ordered Hf2In0.5Ga0.5 in No. 124 by r2SCAN -> density of electronic states g(E) within roughly 0.4 eV on either side of the Fermi level 0.941 states/eV per atom
palladium bismuth telluride (PdBiTe) in No. 198 by vdW-DF3-opt1 -> density of electronic states g(E) within roughly 0.4 eV on either side of the Fermi level 0.442 states/eV per atom
Zr-Ni-Cu compound Zr4NiCu in No. 124 by MS0 -> density of electronic states g(E) within roughly 0.4 eV on either side of the Fermi level 1.165 states/eV per atom
MAX-phase GaNb2C, substitutional oxygen on the carbon site (O_C), 1 in 8 by r2SCAN -> length of lattice vector a 3.127 Å, lattice constant c 13.60 Å, doped-site bond distance d_avg, averaged over the 6 nearest neighbours 2.222 Å, relative change in mean atomic volume -0.384 %
ZrSi2 in C2/c by MVS -> density of electronic states g(E) within roughly 0.4 eV on either side of the Fermi level 0.229 states/eV per atom
GeBi2Te4 in No. 166 by evGW0@r²SCAN -> computed widest DOS gap near the Fermi level EF 0.850 eV, computed gap between the highest occupied and lowest unoccupied levels 0.850 eV; vs lab value: band gap = 0.23 eV
Al2MgO4 spinel in No. 227 by HSE06 -> computed widest DOS gap near the Fermi level EF 7.183 eV, computed gap between the highest occupied and lowest unoccupied levels 7.183 eV
Mn2Sc2CSi2 in No. 139, (100) surface plane, 9.4 Å film by r²SCAN+rVV10 -> density of electronic states g(E) within roughly 0.2 eV on either side of the Fermi level 0.637 states/eV per atom, spin polarization near EF -2.55 %, highest spin moment of any atom 2.935 Bohr magnetons
ZrHfGe2O8 in No. 6 by HISS+SOC -> computed widest DOS gap near the Fermi level EF 4.921 eV, computed gap between the highest occupied and lowest unoccupied levels 4.921 eV
ZnHgSSe in No. 6 by PET-MAD-S 1.6 (machine-learned potential) -> Voigt–Reuss–Hill shear modulus 19.83 GPa, VRH Young's modulus 53.31 GPa, ν (Hill average) 0.344, longitudinal sound velocity vl (polycrystalline) 3.599 km s⁻¹, polycrystalline transverse sound velocity 1.754 km s⁻¹, Debye temperature from elastic constants 202.6 K
MoCo2Al in P4/mmm by LDA -> computed VBM–CBM gap 0.0 eV
Ni3Sn4 in R-3m, (0001) surface, 8.7 Å film by optB86b-vdW -> density of electronic states g(E) within roughly 0.2 eV on either side of the Fermi level 0.613 states/eV per atom
calcium magnesium germanide (CaMgGe) in No. 62, (001) surface plane, 16.6 Å film by r2SCAN -> E_vac − E_CBM 2.3 eV
NaK2SbO4 in No. 82, (100) surface plane, 6.1 Å film by PBEsol -> mean nearest-neighbour distance 2.113 Å, slab thickness d between the centres of the outermost atoms 4.724 Å, smallest interatomic separation 1.875 Å
NbCs2SBr5 in No. 107, neutral bromine antisite on the sulfur site (Br_S), 36-atom cell by r2SCAN -> mean radial shift ⟨Δr⟩ of the defect's first neighbours (negative if inward) 0.344 Å, max. displacement of host atoms 0.344 Å
Sn3SeTe2 in No. 164, substitutional sulfur on the selenium site (S_Se), 1 in 4 by TPSS (remark: doubtful: it includes the strain energy of another functional's geometry) -> substitution energy E_sub 0.2 eV
copper gold aluminum selenide (CuAuAl2Se4) in No. 82 by WC -> electron effective mass m* 0.08 m_0
LiNbO3-type ZnTiO3 in R3c, Mn substituting for Zn, 25% Mn by PBEsol+U -> total spin moment per cell 5 Bohr magnetons, highest spin moment of any atom 4.510 Bohr magnetons
LaAuInGa2 in Imm2 by PET-OMat-S (machine-learned potential) -> V/N 23 Å³ per atom
Pd5Ni in R32, (10-10) surface, 6.7 Å film by GAM (remark: doubtful) -> spin polarization near EF -78.53 %
titanium iridium boride (Ti2Ir6B) in No. 123 by PBEsol -> density of electronic states g(E) within roughly 0.4 eV on either side of the Fermi level 0.372 states/eV per atom
Ag-Cu compound Ag2Cu in No. 164, substitutional nickel on the silver site (Ni_Ag) (site 2 of 3), 1 in 24 by HSE06 -> density of electronic states g(E) within roughly 0.4 eV on either side of the Fermi level 0.236 states/eV per atom
Fe-Co-Ga compound Fe2Co3Ga in No. 12 by MACE-MPA-0 (machine-learned potential) -> bulk elastic modulus 185 GPa
scandium bismuth telluride (ScBiTe3) in No. 160, two-dimensional crystal, 1 layer by rVV10 -> ΔHf -0.6 eV per atom
Rh-Pt-In compound RhPt3In in No. 63 by r²SCAN+D3(BJ)-ATM -> ΔHf -0.3 eV per atom
barium strontium calcium telluride (Ba4SrCa3Te8) in No. 166 by TM -> directionally averaged hole effective mass (harmonic mean) 0.390 m_0
PtSn2S4Se2 in No. 8 by rVV10 (remark: doubtful: it relaxed to a cell whose proportions differ from the given one's by over 8%) -> V/N 23 Å³ per atom
BiAg2SbSe4 in No. 74, (110) surface plane, 5.7 Å film by HSE06 -> computed VBM–CBM gap 1.7 eV
Zr2S3 in R-3 by HISS -> density of electronic states g(E) within roughly 0.2 eV on either side of the Fermi level 0.286 states/eV per atom
lanthanum nickel zinc oxide (La2NiZnO6) in No. 12, neutral vacant lanthanum site (Va_La), 40-atom cell by HSEsol (remark: doubtful) -> computed widest DOS gap near the Fermi level EF 0.670 eV, total spin moment per cell 3 Bohr magnetons
SnGe15 in P-42m by OFR2 -> density of electronic states g(E) within roughly 0.4 eV on either side of the Fermi level 0.040 states/eV per atom
barium iron nitride (BaFeN3) in No. 2, neutral vacant nitrogen site (Va_N) (site 1 of 3), 30-atom cell, from the pure elements by PBEsol -> E_f 1.6 eV